Relaxed structures from a DFT study of an adlayer of CN on Rh(100)

They can include metastable forms and reference structures, such as a clean host or a free molecule. Learned potentials proposed many of the starting structures, and made any amorphous part.

A slab (C12N12Rh80), relaxed in rev-vdW-DF2 with the first 48 atoms held:
104
Lattice="10.7803 0 0 0 10.7803 0 0 0 25" pbc="T T F"
Rh 0 0 6
Rh 2.695 0 6
Rh 5.39 0 6
Rh 8.085 0 6
Rh 0 2.695 6
Rh 2.695 2.695 6
Rh 5.39 2.695 6
Rh 8.085 2.695 6
Rh 0 5.39 6
Rh 2.695 5.39 6
Rh 5.39 5.39 6
Rh 8.085 5.39 6
Rh 0 8.085 6
Rh 2.695 8.085 6
Rh 5.39 8.085 6
Rh 8.085 8.085 6
Rh 1.347 1.347 7.906
Rh 4.043 1.347 7.906
Rh 6.738 1.347 7.906
Rh 9.433 1.347 7.906
Rh 1.347 4.043 7.906
Rh 4.043 4.043 7.906
Rh 6.738 4.043 7.906
Rh 9.433 4.043 7.906
Rh 1.347 6.738 7.906
Rh 4.043 6.738 7.906
Rh 6.738 6.738 7.906
Rh 9.433 6.738 7.906
Rh 1.347 9.433 7.906
Rh 4.043 9.433 7.906
Rh 6.738 9.433 7.906
Rh 9.433 9.433 7.906
Rh 0 0 9.811
Rh 2.695 0 9.811
Rh 5.39 0 9.811
Rh 8.085 0 9.811
Rh 0 2.695 9.811
Rh 2.695 2.695 9.811
Rh 5.39 2.695 9.811
Rh 8.085 2.695 9.811
Rh 0 5.39 9.811
Rh 2.695 5.39 9.811
Rh 5.39 5.39 9.811
Rh 8.085 5.39 9.811
Rh 0 8.085 9.811
Rh 2.695 8.085 9.811
Rh 5.39 8.085 9.811
Rh 8.085 8.085 9.811
Rh 1.347 1.349 11.724
Rh 4.037 1.349 11.727
Rh 6.737 1.348 11.713
Rh 9.438 1.349 11.727
Rh 6.738 4.009 11.682
Rh 4.022 4.056 11.696
Rh 9.453 4.056 11.696
Rh 1.347 6.724 11.733
Rh 4.042 6.736 11.654
Rh 6.738 6.744 11.734
Rh 9.434 6.736 11.654
Rh 4.066 9.42 11.69
Rh 9.409 9.42 11.69
Rh 1.347 9.498 11.735
Rh 6.737 9.464 11.686
Rh 1.347 3.979 11.758
Rh 5.417 5.408 13.616
Rh 8.059 5.408 13.617
Rh 0.018 8.064 13.602
Rh 2.677 8.064 13.602
Rh 0.001 5.42 13.682
Rh 2.694 5.42 13.681
Rh 5.396 8.061 13.668
Rh 8.079 8.061 13.668
Rh 0.015 2.727 13.824
Rh 2.678 2.728 13.826
Rh 5.411 2.73 13.766
Rh 8.062 2.73 13.767
Rh 0.017 10.74 13.798
Rh 2.678 10.741 13.798
Rh 5.412 10.745 13.77
Rh 8.063 10.745 13.77
C 4.065 4.002 14.618
C 9.409 4.002 14.617
C 4.055 9.473 14.611
C 9.42 9.472 14.611
C 6.738 6.451 14.704
C 1.347 7.053 14.695
C 4.434 1.347 14.764
C 9.04 1.348 14.764
N 3.301 1.328 15.3
N 10.174 1.328 15.299
N 4.094 5.087 15.267
N 9.382 5.087 15.267
N 1.348 5.959 15.29
N 6.737 7.56 15.281
N 3.999 8.387 15.256
N 9.476 8.386 15.256
C 1.347 10.185 15.32
C 1.347 3.127 15.384
C 6.737 3.067 15.358
C 6.738 10.553 15.382
N 1.348 9.778 16.428
N 1.342 3.34 16.544
N 6.735 3.328 16.51
N 6.736 10.473 16.56

A slab (C12N12Rh80), relaxed in rev-vdW-DF2 with the first 48 atoms held:
104
Lattice="10.7803 0 0 0 10.7803 0 0 0 25" pbc="T T F"
Rh 0 0 6
Rh 2.695 0 6
Rh 5.39 0 6
Rh 8.085 0 6
Rh 0 2.695 6
Rh 2.695 2.695 6
Rh 5.39 2.695 6
Rh 8.085 2.695 6
Rh 0 5.39 6
Rh 2.695 5.39 6
Rh 5.39 5.39 6
Rh 8.085 5.39 6
Rh 0 8.085 6
Rh 2.695 8.085 6
Rh 5.39 8.085 6
Rh 8.085 8.085 6
Rh 1.347 1.347 7.906
Rh 4.043 1.347 7.906
Rh 6.738 1.347 7.906
Rh 9.433 1.347 7.906
Rh 1.347 4.043 7.906
Rh 4.043 4.043 7.906
Rh 6.738 4.043 7.906
Rh 9.433 4.043 7.906
Rh 1.347 6.738 7.906
Rh 4.043 6.738 7.906
Rh 6.738 6.738 7.906
Rh 9.433 6.738 7.906
Rh 1.347 9.433 7.906
Rh 4.043 9.433 7.906
Rh 6.738 9.433 7.906
Rh 9.433 9.433 7.906
Rh 0 0 9.811
Rh 2.695 0 9.811
Rh 5.39 0 9.811
Rh 8.085 0 9.811
Rh 0 2.695 9.811
Rh 2.695 2.695 9.811
Rh 5.39 2.695 9.811
Rh 8.085 2.695 9.811
Rh 0 5.39 9.811
Rh 2.695 5.39 9.811
Rh 5.39 5.39 9.811
Rh 8.085 5.39 9.811
Rh 0 8.085 9.811
Rh 2.695 8.085 9.811
Rh 5.39 8.085 9.811
Rh 8.085 8.085 9.811
Rh 1.347 1.348 11.724
Rh 4.037 1.349 11.727
Rh 6.737 1.348 11.713
Rh 9.438 1.349 11.727
Rh 6.737 4.009 11.682
Rh 4.022 4.056 11.696
Rh 9.453 4.056 11.696
Rh 1.347 6.724 11.733
Rh 4.041 6.736 11.654
Rh 6.737 6.744 11.734
Rh 9.433 6.736 11.655
Rh 4.066 9.42 11.69
Rh 9.409 9.42 11.69
Rh 1.347 9.498 11.735
Rh 6.737 9.464 11.686
Rh 1.347 3.979 11.758
Rh 5.416 5.408 13.616
Rh 8.058 5.408 13.617
Rh 0.017 8.064 13.602
Rh 2.677 8.064 13.603
Rh 0 5.42 13.682
Rh 2.694 5.42 13.681
Rh 5.395 8.061 13.668
Rh 8.079 8.061 13.668
Rh 0.015 2.728 13.825
Rh 2.679 2.728 13.825
Rh 5.411 2.73 13.767
Rh 8.063 2.73 13.767
Rh 0.017 10.74 13.799
Rh 2.677 10.74 13.797
Rh 5.411 10.745 13.771
Rh 8.063 10.745 13.771
C 4.065 4.001 14.618
C 9.408 4.001 14.618
C 4.055 9.473 14.612
C 9.42 9.472 14.612
C 6.737 6.451 14.705
C 1.346 7.053 14.695
C 4.434 1.348 14.765
C 9.041 1.348 14.764
N 3.3 1.328 15.299
N 10.175 1.328 15.301
N 4.094 5.086 15.267
N 9.381 5.087 15.267
N 1.348 5.959 15.289
N 6.737 7.559 15.282
N 3.999 8.387 15.257
N 9.475 8.386 15.257
C 1.347 10.185 15.32
C 1.347 3.127 15.384
C 6.738 3.068 15.358
C 6.74 10.554 15.383
N 1.349 9.779 16.429
N 1.346 3.34 16.545
N 6.737 3.33 16.509
N 6.735 10.475 16.561

A slab (C12N12Rh80), relaxed in rev-vdW-DF2 with the first 48 atoms held:
104
Lattice="10.7803 0 0 0 10.7803 0 0 0 25" pbc="T T F"
Rh 0 0 6
Rh 2.695 0 6
Rh 5.39 0 6
Rh 8.085 0 6
Rh 0 2.695 6
Rh 2.695 2.695 6
Rh 5.39 2.695 6
Rh 8.085 2.695 6
Rh 0 5.39 6
Rh 2.695 5.39 6
Rh 5.39 5.39 6
Rh 8.085 5.39 6
Rh 0 8.085 6
Rh 2.695 8.085 6
Rh 5.39 8.085 6
Rh 8.085 8.085 6
Rh 1.347 1.347 7.906
Rh 4.043 1.347 7.906
Rh 6.738 1.347 7.906
Rh 9.433 1.347 7.906
Rh 1.347 4.043 7.906
Rh 4.043 4.043 7.906
Rh 6.738 4.043 7.906
Rh 9.433 4.043 7.906
Rh 1.347 6.738 7.906
Rh 4.043 6.738 7.906
Rh 6.738 6.738 7.906
Rh 9.433 6.738 7.906
Rh 1.347 9.433 7.906
Rh 4.043 9.433 7.906
Rh 6.738 9.433 7.906
Rh 9.433 9.433 7.906
Rh 0 0 9.811
Rh 2.695 0 9.811
Rh 5.39 0 9.811
Rh 8.085 0 9.811
Rh 0 2.695 9.811
Rh 2.695 2.695 9.811
Rh 5.39 2.695 9.811
Rh 8.085 2.695 9.811
Rh 0 5.39 9.811
Rh 2.695 5.39 9.811
Rh 5.39 5.39 9.811
Rh 8.085 5.39 9.811
Rh 0 8.085 9.811
Rh 2.695 8.085 9.811
Rh 5.39 8.085 9.811
Rh 8.085 8.085 9.811
Rh 1.341 1.348 11.719
Rh 4.025 1.348 11.727
Rh 6.731 1.347 11.719
Rh 9.415 1.347 11.727
Rh 1.363 3.997 11.719
Rh 6.752 3.994 11.708
Rh 4.024 4.054 11.693
Rh 9.457 4.057 11.691
Rh 1.342 6.728 11.733
Rh 4.039 6.736 11.655
Rh 6.732 6.747 11.733
Rh 9.429 6.739 11.655
Rh 4.067 9.418 11.691
Rh 9.414 9.421 11.693
Rh 1.361 9.482 11.708
Rh 6.753 9.479 11.719
Rh 5.404 5.408 13.612
Rh 8.052 5.412 13.608
Rh 0.014 8.067 13.612
Rh 2.662 8.064 13.608
Rh 2.681 5.415 13.671
Rh 10.772 5.417 13.677
Rh 5.382 8.058 13.677
Rh 8.071 8.06 13.67
Rh 2.641 2.725 13.844
Rh 5.383 2.732 13.762
Rh 8.036 2.731 13.81
Rh 10.767 2.732 13.757
Rh 2.646 10.744 13.81
Rh 5.377 10.744 13.757
Rh 10.773 10.743 13.763
Rh 8.031 10.75 13.844
C 4.027 4.001 14.617
C 9.406 4.005 14.608
C 4.016 9.47 14.607
C 9.417 9.474 14.617
C 6.727 6.441 14.701
C 1.337 7.035 14.702
C 4.423 1.35 14.763
C 9.813 1.345 14.763
N 3.289 1.33 15.301
N 8.68 1.365 15.301
C 6.655 3.184 15.346
N 4.077 5.09 15.259
N 9.372 5.087 15.262
N 1.34 5.933 15.286
N 6.731 7.543 15.286
N 3.982 8.388 15.261
N 9.467 8.385 15.258
C 1.265 10.291 15.346
C 1.251 3.019 15.389
C 6.64 10.456 15.389
N 6.651 3.529 16.475
N 1.262 9.946 16.475
N 1.159 3.162 16.557
N 6.553 10.312 16.558

A slab (C12N12Rh80), relaxed in rev-vdW-DF2 with the first 48 atoms held:
104
Lattice="10.7803 0 0 0 10.7803 0 0 0 25" pbc="T T F"
Rh 0 0 6
Rh 2.695 0 6
Rh 5.39 0 6
Rh 8.085 0 6
Rh 0 2.695 6
Rh 2.695 2.695 6
Rh 5.39 2.695 6
Rh 8.085 2.695 6
Rh 0 5.39 6
Rh 2.695 5.39 6
Rh 5.39 5.39 6
Rh 8.085 5.39 6
Rh 0 8.085 6
Rh 2.695 8.085 6
Rh 5.39 8.085 6
Rh 8.085 8.085 6
Rh 1.347 1.347 7.906
Rh 4.043 1.347 7.906
Rh 6.738 1.347 7.906
Rh 9.433 1.347 7.906
Rh 1.347 4.043 7.906
Rh 4.043 4.043 7.906
Rh 6.738 4.043 7.906
Rh 9.433 4.043 7.906
Rh 1.347 6.738 7.906
Rh 4.043 6.738 7.906
Rh 6.738 6.738 7.906
Rh 9.433 6.738 7.906
Rh 1.347 9.433 7.906
Rh 4.043 9.433 7.906
Rh 6.738 9.433 7.906
Rh 9.433 9.433 7.906
Rh 0 0 9.811
Rh 2.695 0 9.811
Rh 5.39 0 9.811
Rh 8.085 0 9.811
Rh 0 2.695 9.811
Rh 2.695 2.695 9.811
Rh 5.39 2.695 9.811
Rh 8.085 2.695 9.811
Rh 0 5.39 9.811
Rh 2.695 5.39 9.811
Rh 5.39 5.39 9.811
Rh 8.085 5.39 9.811
Rh 0 8.085 9.811
Rh 2.695 8.085 9.811
Rh 5.39 8.085 9.811
Rh 8.085 8.085 9.811
Rh 4.048 1.346 11.727
Rh 9.428 1.346 11.727
Rh 1.348 1.353 11.712
Rh 6.738 1.353 11.722
Rh 1.348 4.018 11.681
Rh 4.04 4.044 11.664
Rh 6.738 3.986 11.739
Rh 9.435 4.044 11.664
Rh 4.044 6.736 11.653
Rh 9.432 6.736 11.653
Rh 1.348 6.756 11.734
Rh 6.738 6.758 11.733
Rh 4.043 9.405 11.724
Rh 9.433 9.405 11.724
Rh 1.348 9.473 11.688
Rh 6.738 9.504 11.754
Rh 0.019 5.421 13.617
Rh 2.677 5.421 13.617
Rh 5.395 5.421 13.608
Rh 8.081 5.421 13.608
Rh 0.016 8.075 13.67
Rh 2.679 8.075 13.67
Rh 5.406 8.066 13.677
Rh 8.07 8.066 13.677
Rh 0.022 2.757 13.764
Rh 2.674 2.757 13.764
Rh 5.405 2.76 13.803
Rh 8.07 2.76 13.803
Rh 0.022 10.773 13.772
Rh 2.673 10.773 13.773
Rh 5.409 10.775 13.82
Rh 8.066 10.775 13.82
C 4.023 4.042 14.611
C 9.452 4.042 14.611
C 4.027 9.515 14.617
C 9.448 9.515 14.617
C 6.738 6.418 14.697
C 1.348 6.453 14.707
C 3.651 1.381 14.764
C 9.824 1.381 14.764
N 4.784 1.39 15.301
N 8.691 1.39 15.301
C 6.738 3.309 15.325
N 4.036 5.123 15.265
N 9.44 5.123 15.265
N 6.738 7.518 15.284
N 1.348 7.564 15.281
N 4.042 8.428 15.262
N 9.434 8.428 15.262
C 1.347 3.095 15.354
C 6.738 10.364 15.379
C 1.348 10.571 15.384
N 6.737 3.711 16.435
N 1.349 3.36 16.505
N 6.737 10.141 16.538
N 1.345 10.481 16.561

A slab (C13N13Rh80), relaxed in rev-vdW-DF2 with the first 48 atoms held:
106
Lattice="10.7803 0 0 0 10.7803 0 0 0 25" pbc="T T F"
Rh 0 0 6
Rh 2.695 0 6
Rh 5.39 0 6
Rh 8.085 0 6
Rh 0 2.695 6
Rh 2.695 2.695 6
Rh 5.39 2.695 6
Rh 8.085 2.695 6
Rh 0 5.39 6
Rh 2.695 5.39 6
Rh 5.39 5.39 6
Rh 8.085 5.39 6
Rh 0 8.085 6
Rh 2.695 8.085 6
Rh 5.39 8.085 6
Rh 8.085 8.085 6
Rh 1.347 1.347 7.906
Rh 4.043 1.347 7.906
Rh 6.738 1.347 7.906
Rh 9.433 1.347 7.906
Rh 1.347 4.043 7.906
Rh 4.043 4.043 7.906
Rh 6.738 4.043 7.906
Rh 9.433 4.043 7.906
Rh 1.347 6.738 7.906
Rh 4.043 6.738 7.906
Rh 6.738 6.738 7.906
Rh 9.433 6.738 7.906
Rh 1.347 9.433 7.906
Rh 4.043 9.433 7.906
Rh 6.738 9.433 7.906
Rh 9.433 9.433 7.906
Rh 0 0 9.811
Rh 2.695 0 9.811
Rh 5.39 0 9.811
Rh 8.085 0 9.811
Rh 0 2.695 9.811
Rh 2.695 2.695 9.811
Rh 5.39 2.695 9.811
Rh 8.085 2.695 9.811
Rh 0 5.39 9.811
Rh 2.695 5.39 9.811
Rh 5.39 5.39 9.811
Rh 8.085 5.39 9.811
Rh 0 8.085 9.811
Rh 2.695 8.085 9.811
Rh 5.39 8.085 9.811
Rh 8.085 8.085 9.811
Rh 4.038 1.348 11.644
Rh 9.431 1.348 11.671
Rh 1.337 1.358 11.71
Rh 6.725 1.351 11.684
Rh 4.012 4.04 11.694
Rh 9.445 4.03 11.707
Rh 1.35 4.082 11.732
Rh 6.731 4.058 11.73
Rh 4.009 6.737 11.691
Rh 9.409 6.736 11.702
Rh 1.356 9.403 11.721
Rh 4.029 9.425 11.669
Rh 6.733 9.426 11.733
Rh 9.425 9.428 11.681
Rh 1.332 6.746 11.8
Rh 6.733 6.742 11.76
Rh 0.029 0.032 13.603
Rh 8.078 0.04 13.62
Rh 5.509 2.701 13.65
Rh 8.076 2.682 13.624
Rh 2.72 0.016 13.712
Rh 5.502 0.007 13.65
Rh 0.036 2.672 13.671
Rh 2.726 2.705 13.747
Rh 0.005 5.379 13.71
Rh 5.418 5.394 13.652
Rh 0.008 8.144 13.717
Rh 5.423 8.1 13.655
Rh 2.6 5.387 13.934
Rh 7.979 5.399 13.906
Rh 2.605 8.111 13.923
Rh 7.995 8.129 13.913
C 4.018 1.35 14.545
C 9.144 3.949 14.636
C 9.246 6.757 14.64
C 9.199 9.577 14.638
C 3.853 4.023 14.678
C 3.855 6.748 14.653
C 3.851 9.474 14.667
C 1.316 0.982 14.784
C 8.077 1.299 15.235
N 5.087 1.358 15.228
N 5.005 4.022 15.193
N 10.262 3.956 15.213
N 4.994 6.748 15.202
N 10.359 6.758 15.242
N 4.995 9.472 15.198
N 10.301 9.606 15.246
N 1.332 2.111 15.308
C 1.994 5.228 15.802
C 7.457 5.232 15.798
C 1.996 8.318 15.787
C 7.467 8.301 15.8
N 8.132 1.464 16.406
N 1.814 5.074 16.946
N 7.299 5.072 16.945
N 1.825 8.531 16.924
N 7.308 8.475 16.945

A slab (C13N13Rh80), relaxed in rev-vdW-DF2 with the first 48 atoms held:
106
Lattice="10.7803 0 0 0 10.7803 0 0 0 25" pbc="T T F"
Rh 0 0 6
Rh 2.695 0 6
Rh 5.39 0 6
Rh 8.085 0 6
Rh 0 2.695 6
Rh 2.695 2.695 6
Rh 5.39 2.695 6
Rh 8.085 2.695 6
Rh 0 5.39 6
Rh 2.695 5.39 6
Rh 5.39 5.39 6
Rh 8.085 5.39 6
Rh 0 8.085 6
Rh 2.695 8.085 6
Rh 5.39 8.085 6
Rh 8.085 8.085 6
Rh 1.347 1.347 7.906
Rh 4.043 1.347 7.906
Rh 6.738 1.347 7.906
Rh 9.433 1.347 7.906
Rh 1.347 4.043 7.906
Rh 4.043 4.043 7.906
Rh 6.738 4.043 7.906
Rh 9.433 4.043 7.906
Rh 1.347 6.738 7.906
Rh 4.043 6.738 7.906
Rh 6.738 6.738 7.906
Rh 9.433 6.738 7.906
Rh 1.347 9.433 7.906
Rh 4.043 9.433 7.906
Rh 6.738 9.433 7.906
Rh 9.433 9.433 7.906
Rh 0 0 9.811
Rh 2.695 0 9.811
Rh 5.39 0 9.811
Rh 8.085 0 9.811
Rh 0 2.695 9.811
Rh 2.695 2.695 9.811
Rh 5.39 2.695 9.811
Rh 8.085 2.695 9.811
Rh 0 5.39 9.811
Rh 2.695 5.39 9.811
Rh 5.39 5.39 9.811
Rh 8.085 5.39 9.811
Rh 0 8.085 9.811
Rh 2.695 8.085 9.811
Rh 5.39 8.085 9.811
Rh 8.085 8.085 9.811
Rh 4.046 1.342 11.705
Rh 9.429 1.349 11.699
Rh 1.35 1.359 11.697
Rh 1.353 4.024 11.7
Rh 6.731 3.999 11.72
Rh 9.442 4.046 11.688
Rh 4.025 4.051 11.708
Rh 1.333 6.724 11.692
Rh 4.044 6.735 11.662
Rh 6.734 6.741 11.738
Rh 9.424 6.757 11.669
Rh 4.074 9.41 11.705
Rh 9.423 9.413 11.704
Rh 1.34 9.453 11.711
Rh 6.725 1.353 11.767
Rh 6.759 9.475 11.755
Rh 5.437 5.412 13.639
Rh 8.075 5.392 13.613
Rh 10.752 5.423 13.621
Rh 0.008 8.131 13.627
Rh 2.69 -0.001 13.7
Rh 5.455 2.697 13.718
Rh 10.742 2.708 13.733
Rh 2.708 5.384 13.72
Rh 2.699 8.023 13.71
Rh 5.442 8.09 13.691
Rh 8.149 8.113 13.709
Rh 0.078 10.73 13.694
Rh 8.158 10.734 13.674
Rh 2.62 2.707 13.784
Rh 8.064 2.69 13.882
Rh 5.519 10.767 13.887
C 9.472 1.387 14.58
C 9.443 4.009 14.604
C 3.722 9.408 14.638
C 3.731 1.364 14.701
C 3.803 4.042 14.678
C 6.811 6.443 14.697
C 1.208 7.035 14.702
C 3.737 6.783 15.061
N 4.934 4.109 15.224
N 1.245 5.89 15.226
N 9.534 0.342 15.29
N 4.845 1.387 15.281
N 9.402 5.082 15.266
N 6.812 7.554 15.266
C 9.487 8.186 15.261
N 4.806 9.353 15.269
C 1.267 10.447 15.305
C 1.199 2.787 15.373
C 7.035 10.578 15.364
C 7.421 2.834 15.732
N 4.032 6.699 16.209
N 9.645 8.166 16.433
N 1.508 10.229 16.441
N 1.279 2.871 16.548
N 7.11 10.479 16.539
N 7.242 2.992 16.877

A slab (C13N13Rh80), relaxed in rev-vdW-DF2 with the first 48 atoms held:
106
Lattice="10.7803 0 0 0 10.7803 0 0 0 25" pbc="T T F"
Rh 0 0 6
Rh 2.695 0 6
Rh 5.39 0 6
Rh 8.085 0 6
Rh 0 2.695 6
Rh 2.695 2.695 6
Rh 5.39 2.695 6
Rh 8.085 2.695 6
Rh 0 5.39 6
Rh 2.695 5.39 6
Rh 5.39 5.39 6
Rh 8.085 5.39 6
Rh 0 8.085 6
Rh 2.695 8.085 6
Rh 5.39 8.085 6
Rh 8.085 8.085 6
Rh 1.347 1.347 7.906
Rh 4.043 1.347 7.906
Rh 6.738 1.347 7.906
Rh 9.433 1.347 7.906
Rh 1.347 4.043 7.906
Rh 4.043 4.043 7.906
Rh 6.738 4.043 7.906
Rh 9.433 4.043 7.906
Rh 1.347 6.738 7.906
Rh 4.043 6.738 7.906
Rh 6.738 6.738 7.906
Rh 9.433 6.738 7.906
Rh 1.347 9.433 7.906
Rh 4.043 9.433 7.906
Rh 6.738 9.433 7.906
Rh 9.433 9.433 7.906
Rh 0 0 9.811
Rh 2.695 0 9.811
Rh 5.39 0 9.811
Rh 8.085 0 9.811
Rh 0 2.695 9.811
Rh 2.695 2.695 9.811
Rh 5.39 2.695 9.811
Rh 8.085 2.695 9.811
Rh 0 5.39 9.811
Rh 2.695 5.39 9.811
Rh 5.39 5.39 9.811
Rh 8.085 5.39 9.811
Rh 0 8.085 9.811
Rh 2.695 8.085 9.811
Rh 5.39 8.085 9.811
Rh 8.085 8.085 9.811
Rh 4.039 1.346 11.637
Rh 9.434 1.347 11.642
Rh 6.723 1.35 11.683
Rh 1.333 1.355 11.727
Rh 4.012 4.037 11.69
Rh 6.749 4.05 11.739
Rh 9.453 4.041 11.689
Rh 1.351 4.075 11.732
Rh 3.998 6.737 11.686
Rh 9.399 6.738 11.698
Rh 1.354 9.411 11.73
Rh 4.026 9.426 11.667
Rh 6.752 9.434 11.743
Rh 9.441 9.425 11.67
Rh 1.32 6.745 11.816
Rh 6.719 6.741 11.754
Rh 5.511 2.704 13.643
Rh 8.052 2.722 13.646
Rh 5.396 5.392 13.644
Rh 5.401 8.096 13.648
Rh 5.507 10.779 13.646
Rh 8.061 10.773 13.643
Rh 0.048 0.047 13.736
Rh 2.748 0.01 13.72
Rh 2.752 2.698 13.733
Rh 0.001 5.354 13.7
Rh 0.004 8.152 13.697
Rh 0.047 2.686 13.769
Rh 2.586 5.379 13.947
Rh 7.945 5.418 13.909
Rh 2.593 8.112 13.94
Rh 7.958 8.095 13.915
C 4.07 1.347 14.535
C 9.479 1.36 14.547
C 9.25 6.752 14.619
C 3.857 4.026 14.678
C 9.117 4.035 14.655
C 3.834 6.743 14.654
C 3.866 9.46 14.673
C 9.16 9.47 14.651
C 1.43 0.943 14.888
N 5.136 1.357 15.23
N 5.005 4.021 15.2
N 4.98 6.743 15.191
N 10.365 6.754 15.214
N 5.008 9.466 15.21
N 8.455 1.357 15.288
N 1.432 2.108 15.331
N 10.219 3.997 15.264
N 10.252 9.527 15.279
C 1.994 5.221 15.817
C 7.427 5.246 15.806
C 1.998 8.326 15.806
C 7.437 8.266 15.809
N 1.826 8.549 16.941
N 1.816 5.069 16.963
N 7.287 5.064 16.951
N 7.295 8.445 16.955

A slab (C13N13Rh80), relaxed in rev-vdW-DF2 with the first 48 atoms held:
106
Lattice="10.7803 0 0 0 10.7803 0 0 0 25" pbc="T T F"
Rh 0 0 6
Rh 2.695 0 6
Rh 5.39 0 6
Rh 8.085 0 6
Rh 0 2.695 6
Rh 2.695 2.695 6
Rh 5.39 2.695 6
Rh 8.085 2.695 6
Rh 0 5.39 6
Rh 2.695 5.39 6
Rh 5.39 5.39 6
Rh 8.085 5.39 6
Rh 0 8.085 6
Rh 2.695 8.085 6
Rh 5.39 8.085 6
Rh 8.085 8.085 6
Rh 1.347 1.347 7.906
Rh 4.043 1.347 7.906
Rh 6.738 1.347 7.906
Rh 9.433 1.347 7.906
Rh 1.347 4.043 7.906
Rh 4.043 4.043 7.906
Rh 6.738 4.043 7.906
Rh 9.433 4.043 7.906
Rh 1.347 6.738 7.906
Rh 4.043 6.738 7.906
Rh 6.738 6.738 7.906
Rh 9.433 6.738 7.906
Rh 1.347 9.433 7.906
Rh 4.043 9.433 7.906
Rh 6.738 9.433 7.906
Rh 9.433 9.433 7.906
Rh 0 0 9.811
Rh 2.695 0 9.811
Rh 5.39 0 9.811
Rh 8.085 0 9.811
Rh 0 2.695 9.811
Rh 2.695 2.695 9.811
Rh 5.39 2.695 9.811
Rh 8.085 2.695 9.811
Rh 0 5.39 9.811
Rh 2.695 5.39 9.811
Rh 5.39 5.39 9.811
Rh 8.085 5.39 9.811
Rh 0 8.085 9.811
Rh 2.695 8.085 9.811
Rh 5.39 8.085 9.811
Rh 8.085 8.085 9.811
Rh 4.05 1.344 11.651
Rh 9.438 1.334 11.691
Rh 1.347 1.352 11.723
Rh 6.757 1.355 11.7
Rh 4.01 4.04 11.704
Rh 6.718 4.05 11.728
Rh 9.446 4.039 11.708
Rh 1.345 4.066 11.733
Rh 6.725 6.705 11.71
Rh 9.417 6.749 11.71
Rh 4.035 6.755 11.716
Rh 1.343 9.4 11.721
Rh 4.026 9.433 11.68
Rh 6.723 9.437 11.697
Rh 9.43 9.45 11.695
Rh 1.35 6.72 11.766
Rh 8.068 2.717 13.593
Rh 8.099 8.104 13.606
Rh 0.012 10.722 13.642
Rh 5.481 10.76 13.604
Rh 2.753 0.003 13.719
Rh 0.023 2.656 13.676
Rh 5.49 2.684 13.659
Rh 5.402 5.391 13.668
Rh 10.777 5.364 13.723
Rh 0.03 8.1 13.683
Rh 5.441 8.101 13.669
Rh 8.164 0.078 13.833
Rh 2.719 2.694 13.761
Rh 2.693 8.155 13.807
Rh 2.599 5.386 13.903
Rh 7.969 5.406 13.878
C 4.011 1.33 14.56
C 9.15 3.98 14.616
C 9.15 6.817 14.641
C 3.84 4.019 14.697
C 3.784 6.78 14.666
C 6.826 9.709 14.68
C 1.291 0.928 14.758
N 5.072 1.298 15.243
N 10.245 3.943 15.233
N 4.991 4.017 15.211
N 4.924 6.766 15.199
N 10.249 6.768 15.239
C 3.579 9.511 15.172
C 9.634 10.237 15.239
C 7.949 1.599 15.302
N 1.323 2.072 15.263
C 1.287 8.457 15.293
N 6.822 8.595 15.251
C 1.935 5.323 15.756
C 7.417 5.409 15.768
N 4.098 9.537 16.238
N 9.521 9.826 16.346
N 1.205 8.747 16.44
N 7.854 1.738 16.473
N 1.746 5.266 16.909
N 7.253 5.414 16.926
